r²SCAN run on InAg2La5 (I4/mcm, No. 140), neutral missing La atom (14-fold site), 32-atom cell finished: mean density of states in a window of roughly ±0.4 eV centred on E_F = 1.217 states/eV per atom
LDA run on SiO2 (R32, No. 155), (10-10) slab, 4.6 Å film finished: calculated band gap = 3.56 eV [measured: bulk SiO2 (phase not stated): band gap 9.0 eV (300 K)]
PET-OMAD-S (machine-learned potential) run on Ni2VSi3 (R3m, No. 160), As-on-Si substitution (site 2 of 3), 1 in 12 finished: substitution energy E_sub = 0.93 eV
PET-MAD-S 1.6 (machine-learned potential) run on ScAsTe (P4/nmm, No. 129), (100) slab, 9.7 Å film finished: E_surf = 0.90 J/m2
PBEsol run on Zn3CdSe2Te2 (R3m, No. 160) (remark: without LO-TO splitting) finished: highest optical phonon frequency at Γ = 223 cm^-1
optB86b-vdW run on D019 Co3Mo finished: mean density of states in a window of roughly ±0.4 eV centred on E_F = 0.912 states/eV per atom, spin polarization ratio near the Fermi energy = -1.76 %, maximum local spin moment = 0.328 μ_B
HSE06 run on paramontroseite VO2, (100) slab, 18.5 Å film finished: calculated band gap = 0.00 eV [measured: bulk VO2 (monoclinic M1, P21/c): band gap 0.7 eV (approximate, insulating phase below 68 C)]
r2SCAN+rVV10 run on GeBi4Te7 (P-3m1), P substituting for Te (site 3 of 4), 1 in 21 finished: a-axis lattice constant = 4.332 angstrom, lattice parameter c = 24.04 angstrom, average distance from the impurity site to the 3 nearest atoms = 2.722 angstrom, relative change in mean atomic volume = -2.241 %
PBEsol run on NbTiGe (P-62m, No. 189), (10-10) slab, 11.9 Å film finished: mean density of states in a window of roughly ±0.2 eV centred on E_F = 0.832 states/eV per atom
PBEsol run on GaCuMn (P-6m2, No. 187), (11-20) slab, 10.2 Å film finished: E_surf = 1.75 J/m2
MS-B86bl run on Ga2MgCa5 (Fmmm, No. 69), neutral missing Ga atom, 32-atom cell, from the pure elements (remark: doubtful: it includes the strain energy of another functional's geometry) finished: defect formation enthalpy ΔH_f = 1.16 eV
r2SCAN+D3(BJ) run on BiS2 (C2/m, No. 12), Te-on-Bi substitution (site 1 of 2), 1 in 12 finished: a-axis lattice constant = 15.94 angstrom, lattice constant b = 4.017 angstrom, lattice parameter c = 11.40 angstrom, average distance from the impurity site to the 5 nearest atoms = 2.711 angstrom, relative change in mean atomic volume = -0.355 %
PBEsol run on 3R-InAgO2, Fe-on-In substitution, 1 in 7 finished: total spin magnetic moment of the cell = 1.073 μ_B, maximum local spin moment = 1.068 μ_B
PBEsol run on Hf4FeZn3 (P4/mmm) finished: mean density of states in a window of roughly ±0.4 eV centred on E_F = 0.539 states/eV per atom, spin polarization ratio near the Fermi energy = 13.83 %, maximum local spin moment = 0.864 μ_B
HSE06 run on Bi2O2Se (C2/c, No. 15), (100) slab, 16.5 Å film finished: calculated minimum direct energy gap = 2.216 eV
LDA run on TiZrAs (I4/mmm, No. 139), (100) slab, 3.7 Å film finished: mean density of states in a window of roughly ±0.2 eV centred on E_F = 1.456 states/eV per atom